Simulation summary

Compound	Space group	Case	Theory	Calculated smallest direct gap [eV]
SrCa5O6	C2/m	(010) surface, 15.4 Å film	SOGGA	2.249
Cs2TiClBr5	I4mm, tetragonal	(100) facet, 3.7 Å film	HISS+SOC	3.478